compound, symmetry, case, method, remark, RPBE ΔE_ads(*S) [eV]
Pt3IrGe4, "P21/m, monoclinic", slab: large, RPBE, −0.30 eV on another face, -0.55